Task: estimate the r2SCAN meta-GGA result for trigonal ditantalum nitride [P$\bar{3}$1m].
Answer: real dielectric function ε$_{1}$(633 nm) 6.8 and optical dielectric constant (imaginary part, 633 nm) 24

Task: estimate the r²SCAN+rVV10 result for orthorhombic BaCu$_{2}$HfSe$_{4}$ [I222].
Answer: ρ 5.97 g/cc

Task: estimate the r2SCAN meta-GGA result for tetragonal V$_{2}$RhIr [P4/mmm].
Answer: ω$_{p}$ 5.52 eV, √⟨v_F²⟩ 4.43 ×10⁵ m/s, electrical resistivity times electron MFP 7.71 ×10⁻¹⁶ Ω m², lowest Drude plasma frequency 5.15 eV, maximum plasma frequency 6.19 eV and electrical resistivity times electron mean free path (ρ·λ) for transport along the best axis 6.48 ×10⁻¹⁶ Ω m²

Task: estimate the r²SCAN+U result for rhombohedral LaMo$_{3}$(BO$_{3}$)$_{4}$ [R32].
Answer: electron density-of-states effective mass 30 m_e, effective DOS N$_{c}$ (T = 300 K) 4.2e+21 cm^-3, energy separation to the next conduction band of the same spin 0.00 eV, m$_{h}$* 11 m_e, valence-band density-of-states effective mass 8.9 m_e and N$_{v}$ at 300 K 6.7e+20 cm^-3

Q: What does r²SCAN+U give for monoclinic Ca$_{2}$NiAtO$_{6}$ [P2$_{1}$/c]?
A: The D(E$_{F}$) with spin-orbit interaction is 0.05 per eV per atom.

Q: What does r2SCAN meta-GGA give for triclinic PuRuF$_{6}$ [P$\bar{1}$]?
A: The electron band mass is 13.00 m_e.

Task: estimate the r²SCAN+rVV10 result for NaSrInAs2 [C2/m].
Answer: electron density-of-states effective mass 0.11 m_e, effective DOS N$_{c}$ (T = 300 K) 9.7e+17 cm^-3, energy difference between the first and second conduction bands 0.70 eV, m$_{h}$* 0.43 m_e, valence-band density-of-states effective mass 1.2 m_e and N$_{v}$ at 300 K 3.2e+19 cm^-3

Q: What does r²SCAN+rVV10 give for monoclinic CsKSnS$_{3}$ [C2/m]?
A: The hull distance is 0.0 meV atom⁻¹, the E$_{coh}$ is 3.53 eV atom⁻¹, the ρ is 3.30 g/cc and the spin-orbit-corrected formation energy per atom is -1.131 eV atom⁻¹.

Task: estimate the r2SCAN meta-GGA result for monoclinic Sr$_{4}$Pt$_{2}$Zn$_{3}$ [C2/m].
Answer: worst-axis resistivity scaling figure of merit ρ$_{0}$ × λ 37.3 ×10⁻¹⁶ Ω m²

Task: estimate the r2SCAN meta-GGA result for tetragonal Zr$_{4}$RhCd [P4/mmm].
Answer: zirconium 4d density of states at the Fermi energy per eV per zirconium atom 0.68, rhodium 4d density of states at the Fermi energy per eV per rhodium atom 0.46 and cadmium 4d density of states at the Fermi energy per eV per cadmium atom 0.015

Task: estimate the r2SCAN meta-GGA result for cubic BaLaAl$_{4}$ [F$\bar{4}$3m].
Answer: bulk modulus B 56 GPa

Q: What does r2SCAN meta-GGA give for monoclinic LaAg$_{2}$Au$_{2}$ [C2/m]?
A: The d$_{NN}$(Au–Au) is 2.78 Å, the minimum Ag–Au interatomic distance is 2.83 Å and the minimum La–Au interatomic distance is 3.15 Å.

Q: What does r²SCAN shifted to the HSE06 gap give for trigonal Rb$_{3}$Er(PO$_{4}$)$_{2}$ [P$\bar{3}$m1]?
A: The refractive index perpendicular to the c axis at 589 nm is 1.64 and the n$_{c}$(589 nm) is 1.62.

Task: estimate the r²SCAN+U result for MgInMoF6 [P-31c].
Answer: net spin moment 0.33 μB per atom

Q: What does r²SCAN+rVV10 give for C12H10Br2 [C2/c]?
A: The electron density-of-states effective mass is 3.9 m_e, the effective DOS N$_{c}$ (T = 300 K) is 2e+20 cm^-3, the energy difference between the first and second conduction bands is 0.00 eV, the m$_{h}$* is 8.9 m_e, the valence-band density-of-states effective mass is 14 m_e and the N$_{v}$ at 300 K is 1.3e+21 cm^-3.

Task: estimate the r2SCAN meta-GGA result for tetragonal FeCo$_{2}$SnN [P4/mmm].
Answer: magnetisation μ$_{0M}$ 0.22 T and spin polarization at the Fermi level 21 %